Within HSE06 with spin–orbit coupling, Na2ZnGe in Cmcm is found to have a undoped conductivity over relaxation time (c, 300 K) of 6.1 ×10¹⁸ per Ω m s, a undoped conductivity over relaxation time (c, 600 K) of 11 ×10¹⁸ per Ω m s and a undoped conductivity over relaxation time (c, 900 K) of 17 ×10¹⁸ per Ω m s.
Within DFT-HSE06, Bi2Hg3S2Cl8 in C2/m is found to have an electronic permittivity of 4.53, a refractive index of 2.13, a birefringence of 0.161, a reflectance below the gap of 0.130 and an electronic polarisability of 51.3 Å³ per formula unit.